Crystal, Space group, Theory, Result, lab value
Ba5SnIr4O18, "P1, #1", r2SCAN meta-GGA, ρ 6.96 g/cc; formation energy with respect to competing phases 110 meV atom⁻¹; E_coh per atom 5.07 eV/atom, -
Ba5Sb3, "P6_3/mcm, #193", r2SCAN meta-GGA, ρ 5.03 g/cc; formation energy with respect to competing phases -33 meV atom⁻¹; E_coh per atom 3.48 eV/atom, "density 5.25 g/cm³ (Mn5Si3 type, X-ray diffraction)"
Sr2NiGe3, "Fmmm, #69", r2SCAN meta-GGA, ρ 5.31 g/cc; formation energy with respect to competing phases -14 meV atom⁻¹; E_coh per atom 3.93 eV/atom; electronic density of states at the Fermi level N(EF) 0.42 per eV per atom, -
RbTbMo2O8, C2/c, HSE06 hybrid DFT, ρ 5.77 g/cc; formation energy with respect to competing phases 27 meV atom⁻¹, -
Li6Cu8ZnMo12O48, "P1, #1", r2SCAN meta-GGA, ρ 4.60 g/cc; formation energy with respect to competing phases 0 meV atom⁻¹; E_coh per atom 5.15 eV/atom, -
CaFePH, "P4/nmm, #129", r2SCAN meta-GGA, ρ 3.61 g/cc; formation energy with respect to competing phases -26 meV atom⁻¹; E_coh per atom 3.91 eV/atom, -
MoSb2, "C2/m, #12", r2SCAN meta-GGA, ρ 8.75 g/cc; formation energy with respect to competing phases 6 meV atom⁻¹; E_coh per atom 3.57 eV/atom; electronic density of states at the Fermi level N(EF) 0.32 per eV per atom, -
Ba2Hf7O16, "R-3, #148", r2SCAN+rVV10, ρ 9.22 g/cc; formation energy with respect to competing phases 49 meV atom⁻¹; E_coh per atom 7.63 eV/atom, -
Cu2HgSiTe3S, "Cm, #8", r2SCAN meta-GGA, ρ 6.24 g/cc; formation energy with respect to competing phases 51 meV atom⁻¹; E_coh per atom 3.04 eV/atom, -
Ca3Cu12NiSn16O48, Fmm2, HSE06 hybrid DFT, ρ 6.68 g/cc; formation energy with respect to competing phases 39 meV atom⁻¹, -
Ru5CuAl6, "Immm, #71", r2SCAN meta-GGA, ρ 7.66 g/cc; formation energy with respect to competing phases -8 meV atom⁻¹; E_coh per atom 5.45 eV/atom; electronic density of states at the Fermi level N(EF) 0.40 per eV per atom, -
Li5NiNb6O18, "P3, #143", r2SCAN meta-GGA, ρ 4.89 g/cc; formation energy with respect to competing phases 39 meV atom⁻¹; E_coh per atom 6.08 eV/atom; electronic density of states at the Fermi level N(EF) 0.13 per eV per atom, -